Calculated properties

With HSE06+D3, we obtain for Zn5TeSe4 (space group I-4m2) an enthalpy of formation of -0.76 eV/atom. Calculations on rhombohedral CrVO3 (space group R3c) with r2SCAN+U yield a shear modulus μ of 106 GPa and an E of 275 GPa. Calculations on monoclinic MgHgF4 (space group C2/c) with r2SCAN+rVV10 yield a magnetization M of 0.00 μB per atom. Calculations on WC-type VN (space group P-6m2) with DFT-r2SCAN yield a magnetization M of 0.00 μB per atom.